Simulation summary

Crystal  System  Theory  Remark  Tensile surface stress along the 5.29 Å in-plane lattice vector (compression negative) [N/m]  Surface stress ⊥ 5.29 Å cell edge (+ tensile, − compressive) [N/m]  abs. shear surface stress (along the 5.29 Å cell axis) [N/m]
m-ZrO$_2$ (110) slab in vacuum (P21/c, 8 cation layers)  unpassivated  r2SCAN+rVV10  not checked against measurements  -2.70  1.62  0.20